Calculated properties

r²SCAN+rVV10 gives Sn₂AgSc in P4/mmm, No. 123 (remark: doubtful) a Fermi-surface average of v_F of 6.117 10⁵ m/s. HSE06 gives Ca₂Ba₂SiGeO₈ in Pm, No. 6 a density of 4.393 g/cm3, a nearest-neighbor distance averaged over all atoms of 1.909 Å, a lattice parameter a of 5.643 Å, a unit cell dimension b of 5.823 Å, a cell length c of 7.060 Å and a β angle of the conventional unit cell of 108.1 deg. HSE06 gives MgCsSb in P4/nmm, No. 129 (remark: doubtful: it includes the strain energy of another functional's geometry) an E_form of -0.68 eV/atom. r2SCAN predicts that RuWTi₂ in Fm-3m, No. 225 has an electronic density of states near the Fermi level (within about 0.2 eV) of 0.920 states/eV per atom, a Fermi-surface average of v_F of 4.901 10⁵ m/s, a Drude ħω_p (rms average over x, y and z) of 7.085 eV and a ρ_0λ averaged over transport directions of 6.349 10⁻¹⁶ Ω m². M06 gives ZnAgAsO₄ in I-4, No. 82 a computed minimum direct band gap of 4.152 eV. PBEsol predicts that InCu₂ in P4/nmm, No. 129 has a basal-plane ρ_e-ph at room temperature of 4.691 micro-ohm cm, a phonon-induced electrical resistivity in the c direction at room temperature of 5.196 micro-ohm cm, an e-ph coupling constant of 0.354 and an electronic MFP λ_e (T = 300 K) of 15.10 nm. r2SCAN predicts that MoN in P6₃/mmc, No. 194 has a lattice parameter a of 2.846 Å, a cell length c of 11.39 Å, a density of 9.141 g/cm3, a nearest-neighbor distance averaged over all atoms of 2.156 Å, a d_min(N–first shell) of 2.138 Å and a distance from nitrogen to the furthest atom in its first coordination sphere of 2.211 Å. As measured, MoN (hexagonal) has a density of 9.2 g/cm³ (298 K). HSE12s+SOC predicts that Co4PtAl5 in P4/mmm (+1.12% shear strain between [110] and [001]) has a computed VBM–CBM gap of 0.00 eV. r2SCAN gives RbCa2O6I in R-3 an E_form of -1.90 eV/atom. r2SCAN gives CoZn₆MnN₂ in I4/mmm, No. 139 (remark: doubtful: the cell isn't fully relaxed) an E_form of 0.23 eV/atom. r2SCAN predicts that Ni₂PdPtSi₂ in P4mm, No. 99 (+1.6% uniaxial strain along [001], other dimensions held) has a ρ(300 K) of 12.7 micro-ohm cm. optPBE-vdW gives GaRh3 in I4/mmm a mean atomic volume of 14.2 Å^3/atom. PBEsol predicts that rutile GeO₂ in P4₂/mnm, No. 136 has an E_form of -1.79 eV/atom. In experiments on GeO2 (P42/mnm), the formation enthalpy is -580 kJ/mol, or -2 eV/atom (α, tetragonal). HSE06 gives AlInSe₂ in Cm, No. 8 a mean atomic volume of 28.4 Å^3/atom. HSE06 predicts that Sn₃PtS₈ in R-3m, No. 166 has a computed minimum direct band gap of 1.993 eV. MACE-MPA-0 (machine-learned potential) gives Ga₂ScMg in P4/mmm, No. 123 a lowest ω_opt(Γ) (< 0 if imaginary) of 98.04 cm^-1. HSE06 gives Ta₅HfN₆ in P-6m2, No. 187 a mean atomic volume of 10.6 Å^3/atom. r2SCAN gives TiAgAl in Immm a density of 6.155 g/cm3, a nearest-neighbor distance averaged over all atoms of 2.641 Å, a lattice parameter a of 4.447 Å, a unit cell dimension b of 5.642 Å, a cell length c of 7.859 Å and a mean distance between the silver site and the 11 closest atoms of 2.837 Å. HSE06 predicts that AlInAg₂Se₄ in I-4, No. 82 has a computed VBM–CBM gap of 1.62 eV. r2SCAN predicts that InAl2N3 in Cc (on the lattice of GaAl2N3) (remark: without LO-TO splitting) has a maximum zone-center phonon frequency (no LO-TO splitting) of 853 cm^-1. SevenNet-l3i5 (machine-learned potential) gives LiNa₂N₉ in C2/m, No. 12 an arithmetic mean of the Voigt and Reuss shear moduli of 8.01 GPa, a Young's modulus E in the Hill approximation of 22.07 GPa, a highest phonon frequency at q = 0 for the cell used in the calculation of 2215 cm^-1, a NaN₃–LiN₃ mixing energy (R-3m endmembers as reference) of 3.725 meV/atom, a ν_H of 0.378 and a v_L (polycrystal) of 4.776 km/s. r²SCAN+SOC gives AgCuZrMg in F-43m, No. 216 an E_form of -0.13 eV/atom. HSE12s predicts that RuO2 in P42/mnm has an electronic density of states near the Fermi level (within about 0.2 eV) of 0.148 states/eV per atom. LDA predicts that Ca3AlN in Pm-3m (on the lattice of Ca3GaN) (remark: without LO-TO splitting) has a maximum zone-center phonon frequency (no LO-TO splitting) of 317 cm^-1. PET-OMat-S (machine-learned potential) gives AlGa₂BSb₄ in P3m1, No. 156 an arithmetic mean of the Voigt and Reuss shear moduli of 30.05 GPa, a Young's modulus E in the Hill approximation of 75.56 GPa, an elastic constant C11 of 90.23 GPa, an elastic constant C12 of 33.04 GPa, an elastic constant C13 of 25.90 GPa and an elastic constant C33 of 118.1 GPa. PBEsol predicts that Na2MgSnBr6 in R3 has a m_e* of 0.78 m_0. r2SCAN gives hcp Cd in P6₃/mmc, No. 194 (-0.75% uniaxial strain along [11-20]) (remark: doubtful) a Fermi-surface average of v_F of 12.64 10⁵ m/s. HSE06 predicts that SrClBr in R-3m, No. 166 (on the lattice of BaClBr) has a computed minimum direct band gap of 5.643 eV. r2SCAN gives CdLiNaO₂ in C2/m, No. 12 (+2.25% biaxial strain in the (001) plane) (remark: without LO-TO splitting) a maximum zone-center phonon frequency (no LO-TO splitting) of 551 cm^-1. optPBE-vdW predicts that SnCuZr in P-6m2, No. 187 has a mean atomic volume of 19.3 Å^3/atom. r2SCAN predicts that GaYF₆ in Fm-3m, No. 225 (-1% biaxial strain in the (001) plane) has a computed VBM–CBM gap of 7.70 eV. PBEsol gives Mo₂N in P-31m, No. 162 a lowest ω_opt(Γ) (< 0 if imaginary) of 146.0 cm^-1.